DFT results

According to LDA, alpha-Fe has a density of states within about 0.2 eV of the Fermi level of 1.009 states/eV per atom, a mean Fermi velocity of 3.925 10⁵ m/s, a spin polarisation near the Fermi level of 44.78 % and a largest spin moment on one atom of 2.181 μB. When it is measured, the ordered moment is 2.18 μB (for Fe, spin moment, 3d plus 4s, neutron diffraction).

At the r²SCAN level, ZrTi3Si3Ge (space group Pm) (+3.6% biaxial strain in (001), no Poisson relaxation) shows a density of states within about 0.2 eV of the Fermi level of 0.398 states/eV per atom, an energy relative to the unstrained cell of 41.58 meV/atom and a mean in-plane stress, positive in tension of 10.88 GPa.